First-principles data

compound & space group & case & theory & remark & result \\
\hline
4H-SiC & P63mc & Al on C's site, on the quasi-cubic site of C, net spin 1 μB at charge +2 and 2 μB at charge +1, in a metastable form at charge +1 & DD-r2SCAN & the same atoms are lower as another defect; the spin is unsure; other motions may carry the capture; such barriers missed their lab check, and real ones can be far lower & hole capture barrier from Marcus theory (initial charge state +1) 0.02 eV \\
α-quartz SiO$_2$ & #154 & As at the Si position next to Zr at the Si position, net spin 0 μB at charge +1 and 1 μB at charge 0 & DD-r2SCAN & one charge is never the lowest (negative U); other motions may carry the capture; one vibration describes it poorly; such barriers missed their lab check, and real ones can be far lower & Marcus-theory energy barrier to electron capture, initial charge +1 0.10 eV \\
β-Ga$_2$O$_3$ & #12 & P at the O position, on the O site with 3 Ga neighbours at a mean 1.91 Å, net spin 1 μB at charge 0 and 0 μB at charge -1 & HSE06 hybrid DFT & one charge is never the lowest (negative U); the host also self-traps holes; such barriers missed their lab check, and real ones can be far lower & hole capture barrier from Marcus theory (initial charge state -1) 0.62 eV \\
baddeleyite (ZrO$_2$) & - & Zn at the Zr position, net spin 1 μB at charge -1 and 0 μB at charge -2 & HSE06 hybrid DFT & one charge is never the lowest (negative U); from an extrapolated curve; such barriers missed their lab check, and real ones can be far lower & Marcus-theory energy barrier to electron capture, initial charge -1 1.70 eV \\